monoclinic hafnium oxide (space group No. 14), Mo interstitial, total magnetic moment 2 μB for q = +2 and 1 μB for q = +1, metastable configuration at q = +1; DD-r²SCAN (remark: such barriers missed their lab check, and real ones can be far lower); classical capture barrier from the configuration-coordinate curves (electron capture at charge +2): 0.71 eV; Marcus capture barrier (electron capture at charge +2): 0.63 eV